First-principles data

formula & symmetry & functional & result \\
\hline
rhombohedral InAl(BO$_{3}$)$_{2}$ & R$\bar{3}$, #148 & HSE06 & calculated minimum direct band gap 6.06 eV; calculated band gap with SOC 6.00 eV \\
AuAsS & Pca21 & HSE06 & calculated minimum direct band gap 1.07 eV \\